Calculated properties

Zr4Se3Te5 in Pm, sheet, 1 layer; r2SCAN+D3(BJ); formation energy from the elements: -1.15 eV per atom
Ga2In4Se3Te3 in Cm, no. 8, two-dimensional structure, layer count 1; r2SCAN+D3(BJ); formation energy from the elements: -0.46 eV per atom